{"compound": "orthorhombic TiRhSi", "space_group": "No. 62", "system": "geometry optimized at the r²SCAN level, axis convention b < a < c", "method": "r2SCAN meta-GGA", "a-axis ρ₀λ figure of merit in the constant-mean-free-path approximation [×10⁻¹⁶ Ω m²]": 21.3, "ρ₀λ product along b (constant mean free path approximation) [×10⁻¹⁶ Ω m²]": 14.4, "c-axis ρ₀λ figure of merit in the constant-mean-free-path approximation [×10⁻¹⁶ Ω m²]": 12.7, "ρλ product (constant mean free path, from the direction-averaged conductivity) [×10⁻¹⁶ Ω m²]": 15.4}
{"compound": "clean Mo(110)", "system": "C atom (bonded to H and 2 C, and to Mo of the surface; C-C 1.43 to 1.45 Å, C-surface Mo 2.53 Å; one of 3 alike) of intact adsorbed benzaldehyde, coverage 0.89 × 10¹⁴ cm⁻²", "method": "RPBE ΔSCF on r2SCAN+rVV10 geometries", "remark": "not checked against measurements", "core-level C 1s binding-energy shift (relative to C bonded to H and 2 C in gaseous benzaldehyde, 1.38 and 1.40 Å from its heavy neighbours, after adding the adsorbate-free surface's work function) [eV]": -1.47}